DFT results

Crystal	Space group	System	Method	Remark	Result
MgGeN2	P3m1	Al-for-Ge substitution, 1 in every 9 substituted	PET-OMat-S (machine-learned potential)	-	substitution energy -1.54 eV
NbTaLi2O6	R3	neutral vacancy on the O sublattice (site 1 of 2), 40-atom supercell, elemental reference states	BLYP	doubtful: it includes the strain energy of another functional's geometry	E_form 6.25 eV
Sc2GaN3	Immm	-	DFT-PBEsol	-	V/N 10.6 Å^3/atom
Mg3ZnCd2S3Se3	P31m	-	r2SCAN+D3(BJ)-ATM	-	bulk modulus B_0 59 GPa
V2TiC3	Immm	-	PET-MAD-S 1.6 (machine-learned potential)	-	V/N 9.3 Å^3/atom
CsCuO	Cmcm	(100) surface, 8.9 Å film	DFT-PBEsol	-	average nearest-neighbor distance 2.219 Å; separation of the film's two opposite outermost atomic planes 5.880 Å; shortest interatomic distance d_min 1.832 Å
VF4	-	sheet	DFT (r2SCAN)	-	largest local magnetic moment (spin contribution) 1.002 μ_B
ZnGaInO4	R3m	(11-20) surface, 6.6 Å thick film	DFT (r2SCAN)	-	EA 4.40 eV
Ga2In2Se3Te	P1	+1% biaxial strain in the (100) plane, indexed on the ordered cell	r2SCAN+rVV10	-	calculated widest DOS gap near the Fermi level E_F 0.582 eV; calculated E_gap (HOMO-LUMO) 0.582 eV
Cu3Li	Fmmm	at a (110) biaxial strain of -0.5%	DFT-PBE	-	average DOS within approximately ±0.4 eV of the Fermi level 0.322 states/eV per atom
Al2ScGa3N6	P31m	(10-10) surface, 4.9 Å thick film	DFT-PBE	-	valence band maximum below the vacuum level 5.70 eV
MnP-type PdSi	-	(010) surface, 6.9 Å thick film	DFT-PBEsol	-	electron work function 4.69 eV
AlWN2	P3m1	(11-20) surface, 4.5 Å thick film	AM05	-	electron work function 3.27 eV
BAs	Fmm2	ultrathin sheet, 1-layer	hybrid DFT (HSE06)	-	EA 4.03 eV
SbSI	Pnma	Br-for-I substitution, 1 in every 8 substituted	PBE+D3(BJ)	-	substitution energy -0.21 eV
1T-CoTe2	-	ultrathin sheet, 3-layer-thick film	rev-vdW-DF2	-	average DOS within approximately ±0.2 eV of the Fermi level 0.553 states/eV per atom